r2SCAN+rVV10 predicts that the NbAgRb2S4(011) surface (space group Fddd, #70) (Rb-terminated, with S beneath) has a surface energy of 0.22 J/m². r2SCAN gives the (100) surface of KNOF2 (space group Pnma) (ending in 2 F over K) a surface energy of 0.28 J/m². r2SCAN predicts that the (011) surface of BaSrTa2O7 (space group Immm) (ending in half a plane of Sr over 2 O) has a surface energy of 1.13 J/m². r2SCAN+U gives the MoCrGa2O6(110) surface (space group C2/c, #15) (O-terminated, with Cr beneath) a surface energy of 1.57 J/m². r2SCAN gives the HfBa2O4(001) surface (space group I4/mmm, #139) (O-terminated, with Ba beneath) a surface energy of 0.59 J/m². r2SCAN predicts that the NiBi12O20(301) surface (space group I23, #197) (Bi-terminated, with Bi and 3 O beneath) has a surface energy of 0.55 J/m². r2SCAN gives the In4Mg4Sr3(121) surface (space group Immm, #71) (Mg-terminated, with In beneath) a surface energy of 0.70 J/m². r2SCAN predicts that the (001) surface of Zr8CN2 (space group C2/m) (ending in Zr4N over C) has a surface energy of 1.63 J/m². r2SCAN predicts that the RhFeLaGe2(001) surface (space group I-4m2, #119) (terminated by a half-occupied layer of La, with Ge beneath) has a surface energy of 1.28 J/m². r2SCAN predicts that the ZrHf4C4(001) surface (space group I4/m, #87) (ZrHf4C4-terminated, with ZrHf4C4 beneath) has a surface energy of 1.86 J/m². r2SCAN+rVV10 gives the CuC2N3(010) surface (space group Cmcm, #63) (N-terminated, with 2 C beneath) a surface energy of 0.21 J/m². r2SCAN predicts that the Fe3Tl2S4(110) surface (space group Ibam, #72) (Tl-terminated, with 2 S beneath) has a surface energy of 0.55 J/m². r2SCAN gives the SnHf2Y(001) surface (space group Cmcm, #63) (SnHf2Y-terminated, with SnHf2Y beneath) a surface energy of 1.69 J/m². r2SCAN gives the fcc Cs(100) surface (Cs-terminated, with Cs beneath) a surface energy of 0.07 J/m². r2SCAN gives the Ni2MgCa2(001) surface (space group Immm, #71) (Ca-terminated, with MgNi2 beneath) a surface energy of 0.76 J/m². r2SCAN gives the Heusler SnTiCo2(100) surface (space group Fm-3m, #225) (terminated by a half-occupied layer of Co, with TiSn beneath) a surface energy of 2.42 J/m². r2SCAN+U predicts that the FeCuO3(10-11) surface (space group R-3, #148) (O-terminated, with Cu, O and Fe beneath) has a surface energy of 1.50 J/m². r2SCAN predicts that the tetragonal WO3(001) surface (space group P4/ncc, #130) (terminated by a half-occupied layer of O, with W, 4 O, W and 2 O beneath) has a surface energy of 0.38 J/m². r2SCAN predicts that the (11-20) surface of LaAlH6 (space group R-3m) (ending in 2 H over LaAlH2) has a surface energy of 0.52 J/m². r2SCAN gives the (011) surface of Ag2SiO3 (space group P212121) (ending in half a plane of Ag over Ag) a surface energy of 0.71 J/m². r2SCAN gives the Ti4CN(001) surface (space group P21/c, #14) (terminated by 2 Ti, with CN beneath) a surface energy of 2.79 J/m². r2SCAN gives the (0001) facet of boron subarsenide (B6As) (terminated by 3 B, with As beneath) a surface energy of 2.69 J/m². r2SCAN predicts that the (0001) surface of InNbO3 (space group R-3) (ending in In over 3 O) has a surface energy of 0.04 J/m². r2SCAN predicts that the PdMgSr(100) surface (space group Pnma, #62) (Sr-terminated, with Mg beneath) has a surface energy of 0.79 J/m². r2SCAN predicts that the FeV(110) surface (space group Pm-3m, #221) (FeV-terminated, with FeV beneath) has a surface energy of 2.41 J/m². r2SCAN predicts that the Cu2SrO2(001) surface (space group I41/amd, #141) (terminated by a half-occupied layer of SrO2, with 2 Cu beneath) has a surface energy of 1.03 J/m². r2SCAN predicts that the Nd(HCO2)3(11-20) surface (space group R3m, #160) (O-terminated, with H, C and O beneath) has a surface energy of 0.26 J/m². r2SCAN predicts that the In2Ca4N(001) surface (space group I41/amd, #141) (In-terminated, with Ca beneath) has a surface energy of 0.91 J/m². r2SCAN predicts that the TiYSi(101) surface (space group P4/nmm, #129) (Si-terminated, with Ti beneath) has a surface energy of 1.73 J/m². r2SCAN+rVV10 gives the CaSb2O4(60-1) surface (space group C2/m, #12) (terminated by a half-occupied layer of Sb, with O, O, O, a half-occupied layer of Sb, Ca, a half-occupied layer of Sb, O, O, O, O, O, a half-occupied layer of Sb and Ca beneath) a surface energy of 0.37 J/m². r2SCAN predicts that the RhSrGeN(101) surface (space group P4/nmm, #129) (Sr-terminated, with Rh beneath) has a surface energy of 1.34 J/m². r2SCAN predicts that the Co3Hf2Si4(100) surface (space group Pbcn, #60) (terminated by a half-occupied layer of Co, with Si beneath) has a surface energy of 2.44 J/m².